formula	symmetry	system	method	remark	result
GaP	-	Tc on the Ga site, energetically preferred configuration in each charge state	r²SCAN	not checked against measurements	ΔV_rel (q = +1, EF = EV) 0.2 Å^3; defect relaxation volume in charge state +1 at EF = E_CBM -2.9 Å^3; dΔE_f/dε for (001) in-plane biaxial strain (positive in tension), q = +1, εF = 0 at the VBM -1 meV/%; formation energy change per unit tensile strain under [110] uniaxial stress, q = +1, EF at the valence band maximum -1 meV/%
4H-SiC	P6_3mc, #186	silicon vacancy next to a vanadium substitutional on silicon, in its lowest form at each charge	HSE	the spin is unsure; not checked against measurements	ΔV_rel (q = -3, EF = EV) 7.2 Å^3; defect relaxation volume in charge state -3 at EF = E_CBM 6.0 Å^3; dΔE_f/dε for (001) in-plane biaxial strain (positive in tension), q = -3, εF = 0 at the VBM -172 meV/%; strain sensitivity of the defect formation energy under [100] uniaxial tensile stress, signed minimum over orientations (q = -3, Fermi level at VBM) -95 meV/%; formation energy change per unit tensile strain under [100] uniaxial stress, highest value over orientations, q = -3, EF at the valence band maximum -52 meV/%
C	Fd-3m	B on C's site next to interstitial C, in its lowest form at each charge	r²SCAN	-	ΔV_rel (q = +1, EF = EV) 11.2 Å^3; defect relaxation volume in charge state +1 at EF = E_CBM 12.0 Å^3; (dE_f/dε_∥)_min over orientations, (001) biaxial strain, tension positive, q = +1, EF = E_VBM -680 meV/%; (dE_f/dε_∥)_max over orientations, (001) biaxial strain, tension positive, q = +1, EF = E_VBM -328 meV/%; strain sensitivity of the defect formation energy under [110] uniaxial tensile stress, signed minimum over orientations (q = +1, Fermi level at VBM) -336 meV/%; formation energy change per unit tensile strain under [110] uniaxial stress, highest value over orientations, q = +1, EF at the valence band maximum -111 meV/%
V2N (vanadium nitride)	P-31m, #162	C bound to the N vacancy, the lowest of the inequivalent N sites, C next to 6 V	r²SCAN	rough, from a coarse k-mesh	V_rel 1.0 Å^3
rhombohedral LaAlO3	R-3c, #167	vacancy–magnesium complex (V_O–Mg_Al), in its lowest form at each charge	r²SCAN	rough, as the host's stress is far from linear; not checked against measurements	ΔV_rel (q = +1, EF = EV) 4.7 Å^3; defect relaxation volume in charge state +1 at EF = E_CBM 3.7 Å^3; dΔE_f/dε for (001) in-plane biaxial strain (positive in tension), q = +1, εF = 0 at the VBM -82 meV/%; strain sensitivity of the defect formation energy under [100] uniaxial tensile stress, signed minimum over orientations (q = +1, Fermi level at VBM) -26 meV/%; formation energy change per unit tensile strain under [100] uniaxial stress, highest value over orientations, q = +1, EF at the valence band maximum -13 meV/%
m-ZrO2	-	yttrium–magnesium complex (Y_Zr–Mg_Zr), in its lowest form at each charge	r²SCAN	not checked against measurements	ΔV_rel (q = -1, EF = EV) 7.9 Å^3; defect relaxation volume in charge state -1 at EF = E_CBM 7.7 Å^3; dΔE_f/dε for (001) in-plane biaxial strain (positive in tension), q = -1, εF = 0 at the VBM -123 meV/%; formation energy change per unit tensile strain under [100] uniaxial stress, q = -1, EF at the valence band maximum -141 meV/%
GaAs (gallium arsenide)	-	tellurium–arsenic complex (Te_As–As_Ga), in its lowest form at each charge	HSE	-	relaxation volume ΔV_rel of the 0 charge state 18.2 Å^3; dE_f/dε for biaxial strain in the (001) plane, tension positive, q = 0 -94 meV/%; strain derivative of the defect formation energy for uniaxial stress along [110] (tensile strain positive), charge state 0, minimum over defect orientations -48 meV/%; strain derivative of the defect formation energy for uniaxial stress along [110] (tensile strain positive), charge state 0, maximum over defect orientations -44 meV/%
monoclinic HfO2	P21/c	Ba on Hf's site next to Si on Hf's site, in its lowest form at each charge	HSE	not checked against measurements	ΔV_rel (q = -2, EF = EV) 10.8 Å^3; defect relaxation volume in charge state -2 at EF = E_CBM 10.7 Å^3; dΔE_f/dε for (001) in-plane biaxial strain (positive in tension), q = -2, εF = 0 at the VBM -212 meV/%; formation energy change per unit tensile strain under [100] uniaxial stress, q = -2, EF at the valence band maximum -157 meV/%
InP (indium phosphide)	-	tantalum substitutional on indium (Ta_In), in its lowest form at each charge	r²SCAN	-	relaxation volume ΔV_rel of the 0 charge state -4.7 Å^3; dE_f/dε for biaxial strain in the (001) plane, tension positive, q = 0 18 meV/%; strain derivative of the defect formation energy under uniaxial tension along [110], charge state 0 9 meV/%
Ge	-	nickel substitutional (Ni_Ge), in its lowest form at each charge	HSE	-	ΔV_rel (q = -2, EF = EV) -2.4 Å^3; defect relaxation volume in charge state -2 at EF = E_CBM -18.7 Å^3; (dE_f/dε_∥)_min over orientations, (001) biaxial strain, tension positive, q = -2, EF = E_VBM -19 meV/%; (dE_f/dε_∥)_max over orientations, (001) biaxial strain, tension positive, q = -2, EF = E_VBM 31 meV/%; strain sensitivity of the defect formation energy under [110] uniaxial tensile stress, signed minimum over orientations (q = -2, Fermi level at VBM) -45 meV/%; formation energy change per unit tensile strain under [110] uniaxial stress, highest value over orientations, q = -2, EF at the valence band maximum 26 meV/%
RhAl intermetallic	Pm-3m, #221	S bound to the Al vacancy, S next to 8 Rh and 5 Al	r²SCAN	rough, from a coarse k-mesh	V_rel 4.8 Å^3
Ru2Al3	I4/mmm	P trapped at a vacancy of Al, the lowest of the inequivalent Al sites, P next to 5 Ru and 5 Al	r²SCAN	rough, from a coarse k-mesh	V_rel -2.0 Å^3
alpha-quartz SiO2	P3_221, #154	phosphorus–gallium complex (P_Si–Ga_Si), in its lowest form at each charge	r²SCAN	not checked against measurements	relaxation volume ΔV_rel of the 0 charge state 1.3 Å^3; dE_f/dε for biaxial strain in the (001) plane, tension positive, q = 0 -8 meV/%; strain derivative of the defect formation energy for uniaxial stress along [100] (tensile strain positive), charge state 0, minimum over defect orientations -27 meV/%; strain derivative of the defect formation energy for uniaxial stress along [100] (tensile strain positive), charge state 0, maximum over defect orientations 25 meV/%
alpha-Al2O3	-	calcium–carbon complex (Ca_Al–C_Al), in its lowest form at each charge	DD-r2SCAN	not checked against measurements	relaxation volume ΔV_rel of the 0 charge state 12.9 Å^3; dE_f/dε for biaxial strain in the (001) plane, tension positive, q = 0 -337 meV/%; strain derivative of the defect formation energy for uniaxial stress along [100] (tensile strain positive), charge state 0, minimum over defect orientations -163 meV/%; strain derivative of the defect formation energy for uniaxial stress along [100] (tensile strain positive), charge state 0, maximum over defect orientations -77 meV/%
CuAu-I ordered InGaAs2	P-4m2	Sn on In's site next to a vacancy of In, an ordered alloy, in its lowest form at each charge	DD-r2SCAN	the spin is unsure; not checked against measurements	relaxation volume ΔV_rel of the 0 charge state -21.6 Å^3; dE_f/dε for biaxial strain in the (001) plane, tension positive, q = 0 158 meV/%; strain coefficient of the formation energy (tension positive) for uniaxial loading along [100] of the tetragonal cell with free lateral relaxation, most negative or least positive over orientations, charge 0 56 meV/%; max. dE_f/dε over orientations (uniaxial stress ∥ [100], tetragonal cell, tensile ε > 0, q = 0) 99 meV/%
beta-Ga2O3	-	zinc–tin complex (Zn_Ga–Sn_Ga), in its lowest form at each charge	DD-r2SCAN	the pair may not be bound; not checked against measurements	ΔV_rel (q = +2, EF = EV) 12.0 Å^3; defect relaxation volume in charge state +2 at EF = E_CBM 26.3 Å^3